First-principles data

PbHgSeTe (P63mc) by PBE+D3(BJ) => cell volume per atom 35.2 Å³/atom